When HfMn$_2$Ti$_6$ (C2/m) is calculated with r²SCAN, the shear elastic modulus is 62 GPa and the Young's modulus (Y) is 161 GPa.
We ran r2SCANh on Ge$_5$O$_{24}$TiZn$_{12}$ (P1) and found that its total magnetic moment per atom is 0.00 Bohr magnetons per atom.
When HfO$_6$Ti$_2$ (P4$_2$/mnm) is calculated with r²SCAN, the formation energy is -3.44 eV atom⁻¹.
We ran the study of a defect (r2SCAN, against HSE06's band edges) on interstitial C (C$_\text{i}$) in CdGe$_2$P$_4$Zn (I-4) and found that its defect formation energy for a midgap Fermi level, minimized over the allowed atomic chemical potentials is 3.83 eV and its interstitial formation energy at mid-gap (elemental reference) is 3.83 eV.
When Nb$_2$W$_3$ (I4/mmm) is calculated with r²SCAN, the H$_2$O adsorption energy (r2SCAN) is -0.75 eV, the NH$_3$ adsorption energy (r2SCAN) is -1.05 eV and the r2SCAN adsorption energy difference (H$_2$O minus NH$_3$) is 0.307 eV.
We ran r2SCAN+rVV10 on Te$_2$Y$_3$ (C2/m) and found that its shear elastic modulus is 25 GPa and its Young's modulus (Y) is 66 GPa.
We ran band alignment in G0W0 (on r2SCAN's bands) on the Ga$_2$O$_5$Sr$_2$ (010) surface (Ima2) and found that its E$_{vac}$ − E$_{VBM}$ at the G0W0 level is 7.69 eV and its E$_{vac}$ − E$_{CBM}$ (G_0W_0) is 3.53 eV.
When the BiInS$_3$ (10-1) surface (P2$_1$/m) is calculated with r2SCAN+rVV10, the specific surface energy is 0.44 J/m^2.
We ran r²SCAN on B$_{16}$Co$_5$ (Pmma) and found that its K$_0$ is 275 GPa.
When N$_3$TaZr (Pnma) is calculated with HSE06, the formation energy is -1.34 eV atom⁻¹.
We ran GW (G₀W₀@r2SCAN) on normal spinel Al$_2$MgO$_4$ and found that its theoretical energy gap is 8.80 eV.
When the (130) surface of Ti3InO (Cmcm) is calculated with r²SCAN (remark: on (130), next to Ti), the E$_a$(H$_2$* dissociation, r2SCAN) is 0.10 eV and the r²SCAN transition state energy for dissociative chemisorption of H$_2$ is -0.50 eV.
We ran r2SCAN+rVV10 on Ag$_4$Cd (I4/m) and found that its cell volume per atom is 17.4 Å^3/atom.
When interstitial Na in Sc2Te3 (Fddd) is calculated with the study of a defect (r2SCAN+rVV10, against HSE06's band edges), the defect formation energy for a midgap Fermi level, minimized over the allowed atomic chemical potentials is -0.01 eV and the interstitial formation energy at mid-gap (elemental reference) is -1.41 eV.
We ran HSEsol on AsCdP (Pna2$_1$) and found that its theoretical energy gap is 1.79 eV.
We ran r²SCAN on Co$_4$Fe$_3$Ge (P4/mmm) (remark: 61% if the elements aren't told apart) and found that its relative area of the most exposed facet family in the Wulff construction is 35 %.